Computed values

crystal	symmetry	functional	excess enthalpy over a mechanical mixture of Pmc21 Ga<sub>3</sub>AlN<sub>4</sub> and Pmc21 Ga<sub>3</sub>InN<sub>4</sub> [meV atom⁻¹]
monoclinic Al1 Ga6 In1 N8	Pm, no. 6	GFN1-xTB (tight binding)	2.692